First-principles data

a bilayer of GaSe-type Ga2SSe (Se-Ga-Ga-S from the bottom) on GaS in AbbA BaaB stacking (stacking notation starts at the bottom, capitals mark anions, common in-plane lattice imposed on the layers) was studied in DFT-LDA (remark: not checked against measurements), where its vacuum-aligned VBM (upper-side vacuum) equals -6.112 eV and its vacuum-aligned CBM (top-side vacuum reference) equals -4.308 eV. Within DFT-LDA, a bilayer of GaSe-type GaInS2 (S-Ga-In-S from the bottom) on SnS2 in AbC BccB stacking (stacking notation starts at the bottom, capitals mark anions, common in-plane lattice imposed on the layers) (remark: not checked against measurements) is found to have a vacuum-aligned VBM (upper-side vacuum) of -6.653 eV and a vacuum-aligned CBM (top-side vacuum reference) of -5.798 eV. Within r2SCAN+rVV10, a bilayer of WSiGeN4 (N-Ge-N-W-N-Si-N from the bottom) on WSi2N4 in AbBcBbA CaAbAaC stacking (sites lettered from the bottom, anions in capitals, strained to a common lattice) (remark: not checked against measurements) is found to have an E_VBM(Γ) − E_vac (top side) of -4.665 eV, a contribution of layer 1 from the bottom to the valence band maximum of 98 %, a contribution of layer 2 from the bottom to the valence band maximum of 2 %, a conduction band edge at K with respect to the vacuum level above the slab of -3.102 eV, a contribution of layer 1 from the bottom to the conduction band minimum of 0.00 % and a contribution of layer 2 from the bottom to the conduction band minimum of 100 %. Within DFT-LDA, monolayer NbOI2 in the NbOI2-type structure (+4% strain on the metal-oxygen chain axis, other lattice vector held, relaxed from a polar initial guess) (remark: not checked against measurements) is found to have a vacuum-aligned VBM (upper-side vacuum) of -5.426 eV and a vacuum-aligned CBM (top-side vacuum reference) of -4.447 eV. a SnSSe (Se-Sn-S from the bottom) on SnSe2 bilayer in AbC AbC stacking (stacking notation starts at the bottom, capitals mark anions, common in-plane lattice imposed on the layers) was studied in DFT-LDA (remark: not checked against measurements), where its vacuum-aligned VBM (upper-side vacuum) equals -6.292 eV and its vacuum-aligned CBM (top-side vacuum reference) equals -5.721 eV. a single sheet of InTe in the GaSe structure type on a polar single sheet of Ga2Se3 in the α-In2Se3 structure type (√3×√3 on 2×2 cells, rotated by 30°, the polar layer strained to fit, the polar layer's dipole towards GaSe-type InTe, which lies on its fourfold side) was studied in HSE06 on r2SCAN+rVV10 geometries (remark: not checked against measurements), where its valence band maximum relative to the vacuum above (at 0.54 of the way from Γ to M in the supercell's folded zone) equals -5.173 eV, its contribution of layer 1 from the bottom to the valence band maximum equals 100 %, its contribution of layer 2 from the bottom to the valence band maximum equals 0.00 %, its CBM at Γ of the folded supercell Brillouin zone, referenced to the top vacuum level equals -3.644 eV, its contribution of layer 1 from the bottom to the conduction band minimum equals 17 % and its contribution of layer 2 from the bottom to the conduction band minimum equals 83 %. Within HSE06 on r2SCAN+rVV10 geometries, the SnS-type SiSe monolayer (optimized from a polar starting geometry) (remark: not checked against measurements; another form is lower than the polar one) is found to have an E_VBM(Γ) − E_vac (top side) of -5.533 eV and an E_CBM at wave vector 0.78 × ΓY w.r.t. the vacuum above the top surface of -3.614 eV. Within DFT-LDA, antiparallel bilayer CdI2-type ZnCl2 on GaS, AbbA BaC stacking (stacking notation starts at the bottom, capitals mark anions, common in-plane lattice imposed on the layers) (remark: not checked against measurements) is found to have a vacuum-aligned VBM (upper-side vacuum) of -6.337 eV and a vacuum-aligned CBM (top-side vacuum reference) of -3.868 eV. a bilayer of boron phosphide on MoSSe (Se-Mo-S from the bottom) in AbA Bc stacking (stacking notation starts at the bottom, capitals mark anions, common in-plane lattice imposed on the layers) was studied in rev-vdW-DF2 with spin-orbit coupling (remark: not checked against measurements), where its VBM at K relative to the vacuum level above equals -5.340 eV, its contribution of layer 1 from the bottom to the valence band maximum equals 3 %, its contribution of layer 2 from the bottom to the valence band maximum equals 97 %, its conduction band edge at K with respect to the vacuum level above the slab equals -4.512 eV, its contribution of layer 1 from the bottom to the conduction band minimum equals 15 % and its contribution of layer 2 from the bottom to the conduction band minimum equals 85 %. Within DFT-LDA, an α-In2Se3-type monolayer of Ga2S2Se (S-Ga-Se-Ga-S from the bottom) (relaxed from a polar start, fourfold metal below and sixfold above) (remark: not checked against measurements) is found to have a vacuum-aligned VBM (upper-side vacuum) of -6.306 eV and a vacuum-aligned CBM (top-side vacuum reference) of -5.357 eV. a 6-layer stack of BN in Ab Bc Ca Ab Ca Ab stacking (stacking written from the bottom layer up, anion sites capitalized) was studied in r2SCAN+rVV10 (remark: not checked against measurements), where its VBM at K relative to the vacuum level above equals -5.729 eV, its contribution of layer 1 from the bottom to the valence band maximum equals 100 %, its contribution of layer 2 from the bottom to the valence band maximum equals 0.00 %, its contribution of layer 3 from the bottom to the valence band maximum equals 0.00 %, its contribution of layer 4 from the bottom to the valence band maximum equals 0.00 % and its contribution of layer 5 from the bottom to the valence band maximum equals 0.00 %. a bilayer heterojunction with a ZrS2 top layer and a polar CuBiP2S6 bottom layer ((√3×√3)R30° on (1×1), polar layer strained to fit, with ZrS2 on its Cu-bearing face and its dipole pointing toward that face) was studied in optB86b-vdW (remark: not checked against measurements), where its vacuum-aligned VBM (upper-side vacuum) equals -6.122 eV and its vacuum-aligned CBM (top-side vacuum reference) equals -5.467 eV. a bilayer of PtSSe (S-Pt-Se from the bottom) on ZrS2 in AbC AbC stacking (sites lettered from the bottom, anions in capitals, strained to a common lattice) was studied in r2SCAN+rVV10 (remark: not checked against measurements), where its valence band edge vs. the vacuum level above the top surface (at 0.25 of the way along Γ→K) equals -5.665 eV, its contribution of layer 1 from the bottom to the valence band maximum equals 19 %, its contribution of layer 2 from the bottom to the valence band maximum equals 81 %, its CBM at M vs. vacuum (top surface) equals -4.718 eV, its contribution of layer 1 from the bottom to the conduction band minimum equals 99 % and its contribution of layer 2 from the bottom to the conduction band minimum equals 1 %. Within r2SCAN+rVV10, a bilayer of GaSe-type In2SeTe (Se-In-In-Te from the bottom) in AbbA BccB stacking (stacking written from the bottom layer up, anion sites capitalized) (remark: not checked against measurements) is found to have a valence band edge vs. the vacuum level above the top surface (at 0.15 of the way along Γ→K) of -5.352 eV, a contribution of layer 1 from the bottom to the valence band maximum of 60 %, a contribution of layer 2 from the bottom to the valence band maximum of 40 %, an E_CBM at Γ w.r.t. the vacuum above the top surface of -4.136 eV, a contribution of layer 1 from the bottom to the conduction band minimum of 32 % and a contribution of layer 2 from the bottom to the conduction band minimum of 68 %. a bilayer of MoSiGeN4 (N-Si-N-Mo-N-Ge-N from the bottom) on MoSi2N4 in AbBcBbA CaAbAaC stacking (stacking notation starts at the bottom, capitals mark anions, common in-plane lattice imposed on the layers) was studied in optB86b-vdW (remark: not checked against measurements), where its vacuum-aligned VBM (upper-side vacuum) equals -6.012 eV and its vacuum-aligned CBM (top-side vacuum reference) equals -4.614 eV. a bilayer heterojunction with a PtSe2 top layer and a polar CuBiP2Se6 bottom layer (PtSe2 on the polar layer's Cu-free face, √3×√3 on 1×1 cells twisted by 30°, polar layer strained to fit with its dipole pointing away from the interface) was studied in HSE06 on r2SCAN+rVV10 geometries (remark: not checked against measurements), where its valence band maximum relative to the vacuum above (at 0.47 of the way from Γ to M in the supercell's folded zone) equals -6.084 eV, its contribution of layer 1 from the bottom to the valence band maximum equals 47 %, its contribution of layer 2 from the bottom to the valence band maximum equals 53 %, its conduction band minimum relative to the vacuum above (at 0.71 of the way from Γ to K in the supercell's folded zone) equals -4.195 eV, its contribution of layer 1 from the bottom to the conduction band minimum equals 9 % and its contribution of layer 2 from the bottom to the conduction band minimum equals 91 %. Within r2SCAN+rVV10, a 5-layer stack of InSe in AbbA BccB AbbA CaaC AbbA stacking (stacking written from the bottom layer up, anion sites capitalized) (remark: not checked against measurements) is found to have an E_v relative to the top-surface vacuum level (maximum at k = 0.09 × ΓM from Γ) of -5.673 eV, a contribution of layer 1 from the bottom to the valence band maximum of 10 %, a contribution of layer 2 from the bottom to the valence band maximum of 23 %, a contribution of layer 3 from the bottom to the valence band maximum of 31 %, a contribution of layer 4 from the bottom to the valence band maximum of 25 % and a contribution of layer 5 from the bottom to the valence band maximum of 10 %. a van der Waals heterostructure of monolayer ZrS2 on polar monolayer Al2Se3 (α-In2Se3 structure) (1×1-on-1×1 interface, polar layer strained to the common lattice, its dipole oriented away from the ZrS2 adjoining its hexacoordinate side) was studied in HSE06 on r2SCAN+rVV10 geometries (remark: not checked against measurements), where its E_v relative to the top-surface vacuum level (maximum at k = 0.20 × ΓM from Γ) equals -6.973 eV, its contribution of layer 1 from the bottom to the valence band maximum equals 99 %, its contribution of layer 2 from the bottom to the valence band maximum equals 1 %, its CBM at M vs. vacuum (top surface) equals -5.115 eV, its contribution of layer 1 from the bottom to the conduction band minimum equals 3 % and its contribution of layer 2 from the bottom to the conduction band minimum equals 97 %. α-In2Se3-prototype monolayer AlInS2Se (top to bottom S-In-Se-Al-S) (polar starting point (bottom metal in tetrahedra, top metal in octahedra), relaxed) was studied in HSE06 on r2SCAN+rVV10 geometries (remark: not checked against measurements; another form is lower than the polar one), where its E_v relative to the top-surface vacuum level (maximum at k = 0.12 × ΓM from Γ) equals -7.113 eV and its E_CBM at Γ w.r.t. the vacuum above the top surface equals -5.169 eV. a bilayer of SnSSe (S-Sn-Se from the bottom) on GaSe in AbbA BaC stacking (sites lettered from the bottom, anions in capitals, strained to a common lattice) was studied in optB86b-vdW (remark: not checked against measurements), where its vacuum-aligned VBM (upper-side vacuum) equals -5.697 eV and its vacuum-aligned CBM (top-side vacuum reference) equals -5.309 eV. Within HSE06 on r2SCAN+rVV10 geometries, monolayer boron phosphide on a polar monolayer of CuInP2Se6 (2×2 on 1×1 cells, the polar layer strained to fit, the polar layer's dipole towards boron phosphide, which lies on its side with the Cu) (remark: not checked against measurements) is found to have a VBM w.r.t. upper vacuum, at K (folded supercell zone) of -5.457 eV, a contribution of layer 1 from the bottom to the valence band maximum of 5 %, a contribution of layer 2 from the bottom to the valence band maximum of 95 %, a conduction band minimum relative to the vacuum above (at K in the supercell's folded zone) of -4.154 eV, a contribution of layer 1 from the bottom to the conduction band minimum of 8 % and a contribution of layer 2 from the bottom to the conduction band minimum of 92 %. an antiparallel bilayer of H-WTe2 on ZrS2 in AbC BaB stacking (sites lettered from the bottom, anions in capitals, strained to a common lattice) was studied in rev-vdW-DF2 with spin-orbit coupling (remark: not checked against measurements; rough, as the gap is nearly or fully closed), where its VBM at K relative to the vacuum level above equals -4.685 eV, its contribution of layer 1 from the bottom to the valence band maximum equals 1 %, its contribution of layer 2 from the bottom to the valence band maximum equals 99 %, its CBM at M vs. vacuum (top surface) equals -4.946 eV, its contribution of layer 1 from the bottom to the conduction band minimum equals 99 % and its contribution of layer 2 from the bottom to the conduction band minimum equals 1 %. Within r2SCAN+rVV10, 4-layer GaSe in the AbbA-BaaB-AbbA-BaaB stacking order (stacking written from the bottom layer up, anion sites capitalized) (remark: not checked against measurements) is found to have a valence band edge vs. the vacuum level above the top surface (at 0.07 of the way along Γ→K) of -5.504 eV, a contribution of layer 1 from the bottom to the valence band maximum of 14 %, a contribution of layer 2 from the bottom to the valence band maximum of 36 %, a contribution of layer 3 from the bottom to the valence band maximum of 36 %, a contribution of layer 4 from the bottom to the valence band maximum of 14 % and an E_CBM at Γ w.r.t. the vacuum above the top surface of -3.779 eV. Within rev-vdW-DF2 with spin-orbit coupling, an antiparallel bilayer of CdI2-type ZnBr2 on GaSe in AbbA BaC stacking (sites lettered from the bottom, anions in capitals, strained to a common lattice) (remark: not checked against measurements) is found to have a valence band edge vs. the vacuum level above the top surface (at 0.21 of the way along Γ→K) of -5.889 eV, a contribution of layer 1 from the bottom to the valence band maximum of 94 %, a contribution of layer 2 from the bottom to the valence band maximum of 6 %, an E_CBM at Γ w.r.t. the vacuum above the top surface of -4.091 eV, a contribution of layer 1 from the bottom to the conduction band minimum of 74 % and a contribution of layer 2 from the bottom to the conduction band minimum of 26 %.